DFT results

When the (100) facet of intermetallic Ti$_{2}$Pt$_{3}$Zn in C2/m, monoclinic (12.3 Å film) is calculated with DFT-PBEsol, the work function φ is 4.19 eV.

When the (110) facet of intermetallic Ca$_{2}$YAg in P4mm, tetragonal (5.2 Å film) is calculated with DFT (r2SCAN), the work function φ is 2.84 eV.